chalcopyrite CuGaSe2, Hf at the Cu position, site fraction 1/8 | vdW-DF2 (remark: doubtful: it includes the strain energy of another functional's geometry) | energy of substitution 0.5 eV